Computed values

Formula, Space group, Theory, Result
Ca3Sr3As4P2, #189, HISS, calculated bandgap energy 0.80 eV
MgTaN2, #166, r²SCAN, volume per atom 10.4 Å3/atom